Simulation summary

According to PW6B95-D3(BJ)//ωB97X-D3(BJ), the pre-reactive complex of the abstraction TaBr5 + SiH3 → TaBr4 + SiH3Br in the gas phase (doublet state) (remark: not checked against measurements; strong spin-orbit coupling is left out) has an enthalpy at 298 K relative to the separated reactants of -24.8 kJ/mol.
According to ωB97M-V//ωB97X-D3(BJ), the reactant complex of the gas-phase ligand exchange Rh(C2H4)2(acac) + AlH3 → RhH(C2H4)2 + AlH2(acac) (singlet; acac: acetylacetonate) (remark: not checked against measurements) has an enthalpy at 298 K relative to the separated reactants of -76.1 kJ/mol.
According to r2SCAN-D4//ωB97X-D3(BJ), the product complex for the gas-phase ligand-exchange reaction GeCl4 + AlH3 → GeHCl3 + AlH2Cl (spin singlet) (remark: not checked against measurements) has an enthalpy at 298 K relative to the separated reactants of -140.9 kJ/mol.
According to PBE0-D3(BJ)//ωB97X-D3(BJ), the entrance-channel complex of the gas-phase MoI4 + SiH4 → Mo(SiH3)I3 + HI silylation (spin triplet) (remark: not checked against measurements) has an enthalpy at 298 K relative to the separated reactants of -6.9 kJ/mol.
According to r2SCAN-D4//ωB97X-D3(BJ), the pre-reaction complex of the gas-phase insertion CuCl + SiF2 → Cu(SiClF2) (spin singlet) (remark: not checked against measurements) has an enthalpy at 298 K relative to the separated reactants of -188.7 kJ/mol.
According to PW6B95-D3(BJ)//ωB97X-D3(BJ), the product complex for the gas-phase ligand-exchange reaction SiCl4 + AlI3 → SiCl3I + AlClI2 (spin singlet) (remark: not checked against measurements) has an enthalpy at 298 K relative to the separated reactants of -26.3 kJ/mol.
According to PBE0-D3(BJ)//ωB97X-D3(BJ), the reactant complex of the gas-phase reaction Al(CH3CH(CH3)O)(CH3)2 + Si(OH)(OSiH3)3 → Al(OSi(OSiH3)3)(CH3)2 + CH3CH(CH3)OH (singlet; second reactant: a molecular model of a lone silanol; surface modeled: silica) (remark: not checked against measurements) has an enthalpy at 298 K relative to the separated reactants of -96.4 kJ/mol.
According to PBE0-D3(BJ)//ωB97X-D3(BJ), the reactant complex of the gas-phase ligand exchange MoO2F2 + Zn(C2H5)2 → MoO2(C2H5)F + Zn(C2H5)F (singlet) (remark: not checked against measurements) has an enthalpy at 298 K relative to the separated reactants of -14.5 kJ/mol.
According to r2SCAN-D4//ωB97X-D3(BJ), the reactant complex of the gas-phase oxidative addition RhCp + HCl → RhHCpCl (spin triplet) (remark: not checked against measurements) has an enthalpy at 298 K relative to the separated reactants of -64.1 kJ/mol.
At the PW6B95-D3(BJ)//ωB97X-D3(BJ) level, the product-side complex in the gas-phase protolytic ligand exchange Pt(CH2CHCH2)2 + HCl → Pt(CH2CHCH2)Cl + CH3CHCH2 (spin singlet) (remark: not checked against measurements) shows an enthalpy at 298 K relative to the separated reactants of -110.5 kJ/mol.
At the r2SCAN-D4//ωB97X-D3(BJ) level, the product complex for the gas-phase ligand-exchange reaction AlF3 + Al(CH3)2Cl → AlClF2 + Al(CH3)2F (spin singlet) (remark: not checked against measurements) shows an enthalpy at 298 K relative to the separated reactants of -204.8 kJ/mol.
According to r2SCAN-D4//ωB97X-D3(BJ), the product complex of the gas-phase ligand exchange Ru(C2H5)Cp(CO)2 + AlH3 → RuHCp(CO)2 + AlH2(C2H5) (spin singlet) (remark: not checked against measurements) has an enthalpy at 298 K relative to the separated reactants of -115.3 kJ/mol.
At the ωB97M-V//ωB97X-D3(BJ) level, the product complex of the gas-phase ligand exchange Co(CH2CHCH2)(CO)3 + BH3 → CoH(CO)3 + BH2CH2CHCH2 (singlet) (remark: not checked against measurements) shows an enthalpy at 298 K relative to the separated reactants of -64.7 kJ/mol.
At the PW6B95-D3(BJ)//ωB97X-D3(BJ) level, the prereaction complex for HCl(g) + Si(NH2)4(g) → NH3(g) + SiCl(NH2)3(g) (singlet; second reactant: a molecular model of an amino group; surface modeled: silicon nitride) (remark: not checked against measurements) shows an enthalpy at 298 K relative to the separated reactants of -36.0 kJ/mol.
According to PBE0-D3(BJ)//ωB97X-D3(BJ), the pre-reaction complex of the gas-phase ligand exchange AlH(CH3)2 + SiH2I2 → AlH(CH3)I + SiH2ICH3 (spin singlet) (remark: not checked against measurements) has an enthalpy at 298 K relative to the separated reactants of -31.4 kJ/mol.
According to PBE0-D3(BJ)//ωB97X-D3(BJ), the entrance-channel complex of the gas-phase RhCl(PF3)2 + SiH4 → Rh(SiH3)(PF3)2 + HCl silylation (spin singlet) (remark: not checked against measurements) has an enthalpy at 298 K relative to the separated reactants of -83.9 kJ/mol.
At the PW6B95-D3(BJ)//ωB97X-D3(BJ) level, the reactant complex of the gas-phase abstraction Ru(cymene)(tmm) + H → Ru(cyclo[C(C(CH3)2)CHCHC(CH3)CHCH])(tmm) + H2 (doublet; cymene: p-cymene, tmm: trimethylenemethane) (remark: not checked against measurements) shows an enthalpy at 298 K relative to the separated reactants of 0.4 kJ/mol.
At the ωB97M-V//ωB97X-D3(BJ) level, the gas-phase adduct of Pt(CH3)2 with H2O preceding oxidative addition to form PtH(CH3)2(OH) (spin singlet) (remark: not checked against measurements) shows an enthalpy at 298 K relative to the separated reactants of -54.0 kJ/mol.
At the PW6B95-D3(BJ)//ωB97X-D3(BJ) level, the pre-reaction complex of the gas-phase insertion Al(CH3)2Cl + SiH2 → Al(SiH2Cl)(CH3)2 (spin singlet) (remark: not checked against measurements) shows an enthalpy at 298 K relative to the separated reactants of -138.0 kJ/mol.
According to PW6B95-D3(BJ)//ωB97X-D3(BJ), the product complex of the gas-phase protolysis Al(N(CH3)2)3 + HCl → Al(N(CH3)2)2Cl + HN(CH3)2 (singlet) (remark: not checked against measurements) has an enthalpy at 298 K relative to the separated reactants of -205.9 kJ/mol.
According to r2SCAN-D4//ωB97X-D3(BJ), the product complex of the gas-phase reaction Zr(N(CH3)2)4 + SiH3NHSiH3 → Zr(N(SiH3)2)(N(CH3)2)3 + HN(CH3)2 (singlet; second reactant: a molecular model of an imide bridge; surface modeled: silicon nitride) (remark: not checked against measurements) has an enthalpy at 298 K relative to the separated reactants of -92.6 kJ/mol.
According to r2SCAN-D4//ωB97X-D3(BJ), the reactant complex of the gas-phase reaction CoCp(CO) + SiH(OSiH3)3 → CoH(Si(OSiH3)3)Cp(CO) (triplet; second reactant: a molecular model of a hydride; surface modeled: silica) (remark: not checked against measurements) has an enthalpy at 298 K relative to the separated reactants of -44.3 kJ/mol.
At the ωB97M-V//ωB97X-D3(BJ) level, a gas-phase ligand-exchange intermediate (reactants TaCl5 + Al(CH3)3, products Ta(CH3)Cl4 + Al(CH3)2Cl) (total spin 0, having both the existing and the new bonds) (remark: not checked against measurements) shows an enthalpy at 298 K relative to the separated reactants of -82.1 kJ/mol.
According to ωB97M-V//ωB97X-D3(BJ), the product complex of the gas-phase protolysis Rh(acac)(cod) + HCl → Rh(cod)Cl + Hacac (singlet; Hacac: acetylacetone (enol), acac: acetylacetonate, cod: 1,5-cyclooctadiene) (remark: not checked against measurements) has an enthalpy at 298 K relative to the separated reactants of -45.5 kJ/mol.
At the PW6B95-D3(BJ)//ωB97X-D3(BJ) level, the reactant-side complex in the gas-phase protolytic ligand exchange MoF6 + (CH3)3CNH2 → Mo((CH3)3CNH)F5 + HF (spin singlet) (remark: not checked against measurements) shows an enthalpy at 298 K relative to the separated reactants of -67.2 kJ/mol.
At the r2SCAN-D4//ωB97X-D3(BJ) level, the entrance-channel complex of the gas-phase AlCl3 + H2O2 → Al(OOH)Cl2 + HCl protolysis (spin singlet) (remark: not checked against measurements) shows an enthalpy at 298 K relative to the separated reactants of -107.2 kJ/mol.
According to r2SCAN-D4//ωB97X-D3(BJ), the pre-reaction complex of the gas-phase ligand exchange AlF3 + Al(CH3)2Cl → AlClF2 + Al(CH3)2F (spin singlet) (remark: not checked against measurements) has an enthalpy at 298 K relative to the separated reactants of -157.1 kJ/mol.
According to PW6B95-D3(BJ)//ωB97X-D3(BJ), the entrance-channel complex of the gas-phase InCl3 + N2H4 → In(NH2NH)Cl2 + HCl protolysis (spin singlet) (remark: not checked against measurements) has an enthalpy at 298 K relative to the separated reactants of -116.8 kJ/mol.
According to PBE0-D3(BJ)//ωB97X-D3(BJ), the product complex of the gas-phase ligand exchange MoF6 + Al(CH3)2Cl → MoClF5 + Al(CH3)2F (singlet) (remark: not checked against measurements) has an enthalpy at 298 K relative to the separated reactants of -46.7 kJ/mol.
At the r2SCAN-D4//ωB97X-D3(BJ) level, the product complex of the gas-phase ligand exchange Sn(N(CH3)2)4 + AlH3 → SnH(N(CH3)2)3 + AlH2(N(CH3)2) (spin singlet) (remark: not checked against measurements) shows an enthalpy at 298 K relative to the separated reactants of -247.8 kJ/mol.
According to PW6B95-D3(BJ)//ωB97X-D3(BJ), the reactant complex of the gas-phase reaction Ru(C2H5)Cp(CO) + SiH3OH → RuH(OSiH3)(C2H5)Cp(CO) (singlet; second reactant: a molecular model of a lone silanol, in its smallest model; surface modeled: silica) (remark: not checked against measurements) has an enthalpy at 298 K relative to the separated reactants of -29.3 kJ/mol.
According to r2SCAN-D4//ωB97X-D3(BJ), the reactant complex of the gas-phase reaction Si(CH3)3(N(CH3)2) + cyclo[OSiH2OSiH2OSiH2OSiH2] → Si(CH3)3(OSiH2OSiH2OSiH2OSiH2N(CH3)2) (singlet; second reactant: a molecular model of a siloxane ring of four Si; surface modeled: silica) (remark: not checked against measurements) has an enthalpy at 298 K relative to the separated reactants of -17.6 kJ/mol.